Q: What does r2SCAN give for Zr₂TaSi₆ in C222?
A: The heat of formation is -0.49 eV atom⁻¹.